Calculations on n-type carriers in tetragonal titanium iron silicide TiFe4Si3 [No. 123] with r2SCAN with spin–orbit coupling (remark: The undoped crystal's own electrons and holes change the coefficient by 10 μV/K or more up to 10²⁰ per cm³ at 300 K, up to 10²¹ at 600 K and up to 10²¹ at 900 K, and the second set's often at heavier doping and lower temperature too. Those values, of which some even have their sign reversed, hang on the gap, and on giving electrons and holes the same relaxation time. HSE06 gives these bands a gap of 1.10 eV) yield a thermoelectric power at 900 K and a carrier density of 1e+18 cm⁻³ of 129 uV/K, a thermoelectric power at 900 K and a carrier density of 1e+19 cm⁻³ of 127 uV/K, a thermoelectric power at 900 K and a carrier density of 1e+20 cm⁻³ of 102 uV/K and a thermoelectric power at 900 K and a carrier density of 1e+21 cm⁻³ of -167 uV/K. Calculations on n-type carriers in monoclinic yttrium zinc fluoride YZnF5 [No. 15] with HSE06 with spin–orbit coupling yield a thermoelectric power at 900 K and a carrier density of 1e+18 cm⁻³ of -565 uV/K, a thermoelectric power at 900 K and a carrier density of 1e+19 cm⁻³ of -368 uV/K and a thermoelectric power at 900 K and a carrier density of 1e+20 cm⁻³ of -181 uV/K. With r2SCAN with spin–orbit coupling, we obtain for free holes in monoclinic silver platinum sulfide AgPt2S4 [No. 10] (remark: The undoped crystal's own electrons and holes change the coefficient by 10 μV/K or more up to 10¹⁸ per cm³ at 600 K and up to 10¹⁹ at 900 K, and the second set's often at heavier doping and lower temperature too. Those values, of which some even have their sign reversed, hang on the gap, and on giving electrons and holes the same relaxation time. r2SCAN usually makes a gap too narrow. HSE06 gives these bands a gap of 1.12 eV) a thermoelectric power at 900 K and a carrier density of 1e+18 cm⁻³ of -154 uV/K, a thermoelectric power at 900 K and a carrier density of 1e+19 cm⁻³ of 111 uV/K, a thermoelectric power at 900 K and a carrier density of 1e+20 cm⁻³ of 246 uV/K and a thermoelectric power at 900 K and a carrier density of 1e+21 cm⁻³ of 100 uV/K. Calculations on free holes in monoclinic calcium tungsten oxide Ca2WO5 [No. 14] with HSE06 with spin–orbit coupling yield a thermoelectric power at 900 K and a carrier density of 1e+18 cm⁻³ of 810 uV/K, a thermoelectric power at 900 K and a carrier density of 1e+19 cm⁻³ of 612 uV/K, a thermoelectric power at 900 K and a carrier density of 1e+20 cm⁻³ of 414 uV/K and a thermoelectric power at 900 K and a carrier density of 1e+21 cm⁻³ of 222 uV/K. With r2SCAN with spin–orbit coupling, we obtain for free holes in monoclinic yttrium scandium nitride Y5ScN6 [No. 12] (remark: The undoped crystal's own electrons and holes change the coefficient by 10 μV/K or more up to 10¹⁸ per cm³ at 600 K and up to 10¹⁹ at 900 K, and the second set's often at heavier doping and lower temperature too. Those values, of which some even have their sign reversed, hang on the gap, and on giving electrons and holes the same relaxation time. r2SCAN usually makes a gap too narrow. HSE06 gives these bands a gap of 1.05 eV) a thermoelectric power at 900 K and a carrier density of 1e+18 cm⁻³ of -101 uV/K, a thermoelectric power at 900 K and a carrier density of 1e+19 cm⁻³ of 264 uV/K, a thermoelectric power at 900 K and a carrier density of 1e+20 cm⁻³ of 290 uV/K and a thermoelectric power at 900 K and a carrier density of 1e+21 cm⁻³ of 137 uV/K. Calculations on free holes in triclinic InPSe3S [No. 1] with HSE06 with spin–orbit coupling yield a thermoelectric power at 900 K and a carrier density of 1e+18 cm⁻³ of 715 uV/K, a thermoelectric power at 900 K and a carrier density of 1e+19 cm⁻³ of 517 uV/K, a thermoelectric power at 900 K and a carrier density of 1e+20 cm⁻³ of 327 uV/K and a thermoelectric power at 900 K and a carrier density of 1e+21 cm⁻³ of 165 uV/K. With HSE06 with spin–orbit coupling, we obtain for free holes in orthorhombic cesium cerium copper sulfide CsCeCuS3 [No. 63] a thermoelectric power at 900 K and a carrier density of 1e+18 cm⁻³ of 750 uV/K, a thermoelectric power at 900 K and a carrier density of 1e+19 cm⁻³ of 552 uV/K, a thermoelectric power at 900 K and a carrier density of 1e+20 cm⁻³ of 356 uV/K and a thermoelectric power at 900 K and a carrier density of 1e+21 cm⁻³ of 176 uV/K. Calculations on n-type carriers in hexagonal ytterbium magnesium hydride Yb4Mg3H14 [No. 189] with HSE06 with spin–orbit coupling yield a thermoelectric power at 900 K and a carrier density of 1e+18 cm⁻³ of -730 uV/K, a thermoelectric power at 900 K and a carrier density of 1e+19 cm⁻³ of -532 uV/K, a thermoelectric power at 900 K and a carrier density of 1e+20 cm⁻³ of -335 uV/K and a thermoelectric power at 900 K and a carrier density of 1e+21 cm⁻³ of -151 uV/K. Calculations on n-type carriers in orthorhombic silicon triboride [No. 74] with r2SCAN with spin–orbit coupling yield a thermoelectric power at 900 K and a carrier density of 1e+18 cm⁻³ of -660 uV/K, a thermoelectric power at 900 K and a carrier density of 1e+19 cm⁻³ of -462 uV/K, a thermoelectric power at 900 K and a carrier density of 1e+20 cm⁻³ of -267 uV/K and a thermoelectric power at 900 K and a carrier density of 1e+21 cm⁻³ of -88 uV/K. Calculations on n-type carriers in monoclinic aluminum niobate with r2SCAN with spin–orbit coupling yield a thermoelectric power at 900 K and a carrier density of 1e+18 cm⁻³ of -754 uV/K, a thermoelectric power at 900 K and a carrier density of 1e+19 cm⁻³ of -556 uV/K, a thermoelectric power at 900 K and a carrier density of 1e+20 cm⁻³ of -358 uV/K and a thermoelectric power at 900 K and a carrier density of 1e+21 cm⁻³ of -170 uV/K. Calculations on n-type carriers in orthorhombic Ag2HgGeTe2Se2 [No. 42] with r2SCAN with spin–orbit coupling (remark: The undoped crystal's own electrons and holes change the coefficient by 10 μV/K or more up to 10¹⁹ per cm³ at 300 K, up to 10¹⁹ at 600 K and up to 10²⁰ at 900 K, and the second set's often at heavier doping and lower temperature too. Those values hang on the overlap, and on giving electrons and holes the same relaxation time. r2SCAN can close a real gap. HSE06 gives these bands a gap of 0.20 eV) yield a thermoelectric power at 900 K and a carrier density of 1e+18 cm⁻³ of -50 uV/K, a thermoelectric power at 900 K and a carrier density of 1e+19 cm⁻³ of -65 uV/K and a thermoelectric power at 900 K and a carrier density of 1e+20 cm⁻³ of -118 uV/K. With r2SCAN with spin–orbit coupling, we obtain for n-type carriers in monoclinic InB5O8(OH)2 [No. 5] a thermoelectric power at 900 K and a carrier density of 1e+18 cm⁻³ of -685 uV/K, a thermoelectric power at 900 K and a carrier density of 1e+19 cm⁻³ of -487 uV/K, a thermoelectric power at 900 K and a carrier density of 1e+20 cm⁻³ of -291 uV/K and a thermoelectric power at 900 K and a carrier density of 1e+21 cm⁻³ of -110 uV/K. Calculations on n-type carriers in CsCl-type cadmium oxide with r2SCAN with spin–orbit coupling (remark: The undoped crystal's own electrons and holes change the coefficient by 10 μV/K or more up to 10²⁰ per cm³ at 300 K, up to 10²⁰ at 600 K and up to 10²⁰ at 900 K, and the second set's often at heavier doping and lower temperature too. Those values, of which some even have their sign reversed, hang on the overlap, and on giving electrons and holes the same relaxation time. r2SCAN can close a real gap. HSE06 gives these bands no gap) yield a thermoelectric power at 900 K and a carrier density of 1e+18 cm⁻³ of 5 uV/K, a thermoelectric power at 900 K and a carrier density of 1e+19 cm⁻³ of 4 uV/K and a thermoelectric power at 900 K and a carrier density of 1e+20 cm⁻³ of -6 uV/K. Calculations on free holes in orthorhombic sodium platinum oxide Na2PtO2 [No. 71] with r2SCAN with spin–orbit coupling yield a thermoelectric power at 900 K and a carrier density of 1e+18 cm⁻³ of 876 uV/K, a thermoelectric power at 900 K and a carrier density of 1e+19 cm⁻³ of 677 uV/K, a thermoelectric power at 900 K and a carrier density of 1e+20 cm⁻³ of 479 uV/K and a thermoelectric power at 900 K and a carrier density of 1e+21 cm⁻³ of 280 uV/K. Calculations on electrons in montroydite (HgO) [Pnma] with HSE06 with spin–orbit coupling yield a thermoelectric power at 900 K and a carrier density of 1e+18 cm⁻³ of -678 uV/K, a thermoelectric power at 900 K and a carrier density of 1e+19 cm⁻³ of -480 uV/K, a thermoelectric power at 900 K and a carrier density of 1e+20 cm⁻³ of -282 uV/K and a thermoelectric power at 900 K and a carrier density of 1e+21 cm⁻³ of -92 uV/K. With HSE06 with spin–orbit coupling, we obtain for n-type carriers in hexagonal sodium antimonide [No. 194] a thermoelectric power at 900 K and a carrier density of 1e+18 cm⁻³ of -360 uV/K, a thermoelectric power at 900 K and a carrier density of 1e+19 cm⁻³ of -182 uV/K and a thermoelectric power at 900 K and a carrier density of 1e+20 cm⁻³ of -71 uV/K. With HSE06 with spin–orbit coupling, we obtain for n-type carriers in cubic magnesium hafnium oxide Mg6HfO8 [No. 225] a thermoelectric power at 900 K and a carrier density of 1e+18 cm⁻³ of -509 uV/K, a thermoelectric power at 900 K and a carrier density of 1e+19 cm⁻³ of -313 uV/K and a thermoelectric power at 900 K and a carrier density of 1e+20 cm⁻³ of -136 uV/K. With r2SCAN with spin–orbit coupling, we obtain for holes in YZnInSe3 [Cmcm] a thermoelectric power at 900 K and a carrier density of 1e+18 cm⁻³ of 639 uV/K, a thermoelectric power at 900 K and a carrier density of 1e+19 cm⁻³ of 441 uV/K, a thermoelectric power at 900 K and a carrier density of 1e+20 cm⁻³ of 246 uV/K and a thermoelectric power at 900 K and a carrier density of 1e+21 cm⁻³ of 84 uV/K. Calculations on holes in TmBi2O4Br [P4/mmm] with HSE06 hybrid DFT yield a thermoelectric power at 900 K and a carrier density of 1e+18 cm⁻³ of 724 uV/K, a thermoelectric power at 900 K and a carrier density of 1e+19 cm⁻³ of 526 uV/K, a thermoelectric power at 900 K and a carrier density of 1e+20 cm⁻³ of 331 uV/K and a thermoelectric power at 900 K and a carrier density of 1e+21 cm⁻³ of 155 uV/K. With r2SCAN with spin–orbit coupling, we obtain for free holes in cubic Be4TeO7 [No. 216] a thermoelectric power at 900 K and a carrier density of 1e+18 cm⁻³ of 853 uV/K, a thermoelectric power at 900 K and a carrier density of 1e+19 cm⁻³ of 655 uV/K, a thermoelectric power at 900 K and a carrier density of 1e+20 cm⁻³ of 457 uV/K and a thermoelectric power at 900 K and a carrier density of 1e+21 cm⁻³ of 259 uV/K. Calculations on n-type carriers in hexagonal ordered Cs0.5Li0.5NH2 [No. 180] with r2SCAN with spin–orbit coupling yield a thermoelectric power at 900 K and a carrier density of 1e+18 cm⁻³ of -542 uV/K, a thermoelectric power at 900 K and a carrier density of 1e+19 cm⁻³ of -345 uV/K and a thermoelectric power at 900 K and a carrier density of 1e+20 cm⁻³ of -163 uV/K. Calculations on holes in Sr2CaAs2 [Ibam] with HSE06 with spin–orbit coupling yield a thermoelectric power at 900 K and a carrier density of 1e+18 cm⁻³ of 673 uV/K, a thermoelectric power at 900 K and a carrier density of 1e+19 cm⁻³ of 475 uV/K, a thermoelectric power at 900 K and a carrier density of 1e+20 cm⁻³ of 284 uV/K and a thermoelectric power at 900 K and a carrier density of 1e+21 cm⁻³ of 122 uV/K. With HSE06 with spin–orbit coupling, we obtain for n-type carriers in monoclinic Na2MgGeO4 [No. 7] a thermoelectric power at 900 K and a carrier density of 1e+18 cm⁻³ of -524 uV/K, a thermoelectric power at 900 K and a carrier density of 1e+19 cm⁻³ of -327 uV/K and a thermoelectric power at 900 K and a carrier density of 1e+20 cm⁻³ of -147 uV/K. With r2SCAN with spin–orbit coupling, we obtain for n-type carriers in orthorhombic Ag2CdGeTe2Se2 [No. 42] (remark: The undoped crystal's own electrons and holes change the coefficient by 10 μV/K or more up to 10¹⁸ per cm³ at 300 K, up to 10¹⁹ at 600 K and up to 10¹⁹ at 900 K, and the second set's often at heavier doping and lower temperature too. Those values hang on the gap, and on giving electrons and holes the same relaxation time. r2SCAN usually makes a gap too narrow. HSE06 gives these bands a gap of 0.41 eV) a thermoelectric power at 900 K and a carrier density of 1e+18 cm⁻³ of -44 uV/K, a thermoelectric power at 900 K and a carrier density of 1e+19 cm⁻³ of -76 uV/K and a thermoelectric power at 900 K and a carrier density of 1e+20 cm⁻³ of -127 uV/K.